Compound	Space group	System	Method	Remark	Result	experiment
tetragonal ordered Sn₀.₃Si₀.₇	I4̄m2	-	r2SCAN	-	unit cell dimension a 4.057 Å; c 29.14 Å; theoretical density 3.827 g/cm³; ⟨dNN⟩ 2.469 Å; minimum first-shell coordination distance d_min of Si 2.403 Å; longest Si–neighbour distance in the first coordination sphere 2.560 Å	-
GeSi2N4	Pm	at 1.5 GPa	GFN1-xTB (tight binding)	-	directionally averaged hole effective mass (harmonic mean) 1.974 mₑ	-
tetragonal beryllium sulfate	I4̄	6 GPa	PBE	-	frequency of the lowest Γ-point optical mode (negative values denote imaginary frequencies) 210.7 cm-1; mean clamped-ion dielectric constant 2.558	-
NbWS₄	-	2D form, uniaxial strain of -2% in the sheet plane, transverse to the shortest primitive vector	PBE	-	workfunction 5.85 eV	-
FeIrNi2	Fm-3m	-	MACE-MPA-0 (machine-learned potential)	-	atomic volume 12.5 Å^3/atom	-
tetragonal ordered Hf₀.₅Ti₀.₅O₂	I4̄m2	-	PBE	-	directionally averaged hole effective mass (harmonic mean) 2.671 mₑ	-
trigonal ordered ZnS₀.₅Se₀.₅	P3m1	-	r2SCAN	-	frequency of the lowest Γ-point optical mode (negative values denote imaginary frequencies) 46.87 cm-1	-
rhombohedral ordered Ge₀.₄Si₀.₆	R3m	-1.2% equibiaxial strain in (0001)	PBEsol	-	calculated energy band gap 0.19 eV	-
TiSiO4	I-4	-	PBE	doubtful	CBM effective mass 3.76 mₑ	-
GeBiSbTe₄	-	2D form	WC	-	electron affinity 4.33 eV	-
cubic Rb₂PdF₆	Fm3̄m	-3% equibiaxial strain in (001), other strain components zero	PBEsol	-	static εr 5.0	-
tetragonal indium monosulfide	I4/mcm	2 GPa	r2SCAN	-	unit cell dimension a 7.686 Å; c 6.541 Å; theoretical density 5.050 g/cm³; ⟨dNN⟩ 2.681 Å; mean first-shell distance at the In site 3.228 Å	InS (Pnnm) at ambient pressure: density = 5.18 g/cm³
2H delafossite silver indium oxide	-	-	HSE06@PBE	-	calculated energy band gap 1.41 eV	AgInO2 (α, delafossite, R-3m): band gap = 1.9 eV
orthorhombic Ag₁₂Sn₃Sb	Pmm2	uniaxially strained by +1.6% along [001]	r2SCAN	-	unit cell dimension a 4.787 Å; b lattice parameter 6.013 Å; c 10.59 Å; theoretical density 9.651 g/cm³; ⟨dNN⟩ 2.951 Å; minimum first-shell coordination distance d_min of Sn 2.954 Å	-
orthorhombic aluminum tantalate	Cmc2₁	+1.5% equibiaxial strain in (001), other strain components zero	PBEsol	-	⟨dNN⟩ 1.848 Å; minimum first-shell coordination distance d_min of Ta 1.820 Å; longest Ta–neighbour distance in the first coordination sphere 2.045 Å	-
monoclinic Sn₅SbAs₆	Cm	-	PBE	-	atomic volume 26.3 Å^3/atom	-